DFT results

wurtzite AlN [P63mc], Sr on Al's site, charge 0, spin 1/2, about Cs symmetry; r²SCAN on HSE06 geometries; net spin on all the Al atoms: -0.01 electrons; net spin on all the N atoms: 0.95 electrons; net spin on all the Sr atoms: 0.05 electrons
reaction Ni(Me-amd)2* → Ni(Me-amd)* + Me-amd* on Ni/Si-terminated NiSi(111) precovered with 2.6 Si per nm², 1.54 nm² cell, Me-amd: N,N'-dimethylacetamidinate; rev-vdW-DF2; Ni-N distance in the transition state (breaking bond): 2.59 Å; magnitude of the transition state's imaginary frequency (rigid slab): 45 cm-1; net Bader charge on the adsorbate in the transition state: -1.50 e
MoN [#62], vacancy-mediated migration of sodium, replacing molybdenum, paired with a molybdenum vacancy, with b < c < a; RPBE on r²SCAN geometries (remark: not checked against measurements; the perfect host can distort, which makes this less sure; a structure wasn't relaxed in its final electronic state; activation energies built on it missed their lab check); migration barrier (along [010]): 2.68 eV; upper bound on the migration barrier (within the (100) plane): 2.84 eV; upper bound on the migration barrier (in all three dimensions): 3.28 eV; top of the highest hop in which the guest moves (above the lowest guest-vacancy pair): 1.26 eV
OsAl [Pm-3m], Re migration by the vacancy mechanism, on Al's site, paired with a vacancy of Al, rich limits set by the pure elements or spontaneous vacancies, ignoring other compounds; optB86b-vdW on r²SCAN geometries (remark: the same calculation in r2SCAN missed its lab check; diffusion in real samples may be far faster); activation energy of diffusion with equilibrium vacancies (Os-rich): 6.94 eV; activation energy of diffusion with equilibrium vacancies (Al-rich): 7.68 eV